a learned potential, on a structure that the potential relaxed and DFT didn't gives rhombohedral Ti9Pb2 (R-3m) a volume by a learned potential, on a structure that it relaxed and DFT didn't of 18.29 Å³ per atom, a formation energy by a learned potential, on a structure that it relaxed and DFT didn't of 0.016 eV per atom and an energy above rivals by a learned potential, on a structure that it relaxed and DFT didn't of 115 meV per atom.
a learned potential, on a structure that the potential relaxed and DFT didn't gives orthorhombic La3Ni2C3 (Imm2) a volume by a learned potential, on a structure that it relaxed and DFT didn't of 18.08 Å³ per atom, a formation energy by a learned potential, on a structure that it relaxed and DFT didn't of -0.104 eV per atom and an energy above rivals by a learned potential, on a structure that it relaxed and DFT didn't of 208 meV per atom.